Simulation summary

Compound; Space group; System; Theory; Result
Au₄HfSc; -; (010)-oriented slab, ~9 Å thick ({100} of the parent tetragonal lattice), outermost Au replaced by Ag; GAM; density of states within about 0.2 eV of the Fermi level 0.547 states/eV per atom
AlPt₂Co₃; -; (110)-oriented slab, ~8 Å thick ({110} of the parent tetragonal lattice), outermost Al replaced by Cu; HSE06; "density of states within about 0.2 eV of the Fermi level 0.308 states/eV per atom; spin polarisation near the Fermi level -28.07 %; largest spin moment on one atom 2.524 μB"
BaHg2; Imma; -; HSE06; density of states within about 0.2 eV of the Fermi level 0.589 states/eV per atom
Ni₃P; -; (001)-oriented slab, ≈10 Å thick, Ni → Co substitution at the outermost Ni sites; PBEsol; "density of states within about 0.2 eV of the Fermi level 0.930 states/eV per atom; spin polarisation near the Fermi level -37.61 %; largest spin moment on one atom 0.885 μB"
Pd₄Rh; R3̄m, no. 166; (101̄1) face, thickness t = 9.4 Å; GAM; density of states within about 0.2 eV of the Fermi level 2.087 states/eV per atom
BaRhCu2; R3m; -; PBEsol; "density of states within about 0.2 eV of the Fermi level 0.501 states/eV per atom; mean Fermi velocity 5.053 10⁵ m/s; shear modulus (Hill average) 25.11 GPa; Young's modulus (Hill average) 67.16 GPa; elastic constant C11 160.1 GPa; elastic constant C12 62.39 GPa"
D0a Ni₃Nb; -; (001) face, thickness t = 9.0 Å; HSE06; density of states within about 0.2 eV of the Fermi level 0.413 states/eV per atom
NbTi; I4/mmm, no. 139; (110) face, thickness t = 14.7 Å; r2SCAN; density of states within about 0.2 eV of the Fermi level 1.520 states/eV per atom